Computed values

At the GGA-PBEsol level, InRuZr (0 1 0) in #63 (slab thickness = 11.8 Å) shows a work function of 3.96 eV.
According to GGA-PBEsol, BiSnAg2Au2 (1 0 0) in #107 (slab thickness = 6.2 Å) (remark: doubtful) has a work function of 4.29 eV.
At the HISS level, Al2CuNi (1 1 0) in #225 (slab thickness = 4.1 Å) (remark: doubtful) shows a work function of 4.76 eV.
At the r2SCAN meta-GGA level, the neutral point defect Va(Y) in InYSe2 in #160 (simulation box of 28 atoms) shows a mean outward shift of the defect site's first shell of neighbours of -0.032 Å and a largest shift of a host atom of 3.570 Å.
At the optPBE-vdW level, a (10-10)-cut slab of Pd2Te3 (ca. 11 Å thick) shows a calculated band gap of 0.00 eV.
At the PET-OMat-S (machine-learned potential) level, Nb4WAl in C2/m shows a bulk modulus of 166 GPa.
At the r2SCAN meta-GGA level, MnLa2MgO6 in #148 shows a calculated band gap of 2.89 eV.
At the r²SCAN+rVV10 level, a free-standing 2D crystal of Mo4S5Se2Te (remark: doubtful) shows an ionization energy of 5.53 eV.